First-principles data

Measurements on unstrained Cu2O (Pn-3m) find a band gap of 2.0 eV (0 K). We ran HSE06+D3(BJ) on cuprite Cu2O (-0.75% biaxial strain in the (001) plane) and found that its calculated band gap Eg is 2.04 eV.